Ti₂Pt₂In, film, in (100) orientation,, ≈7-Å-thick layer with the outermost Pt substituted by Pd, indices in the ordered crystal's lattice basis
functional: r2SCAN
density of electronic states g(E) within roughly 0.2 eV on either side of the Fermi level: 0.960 states/eV per atom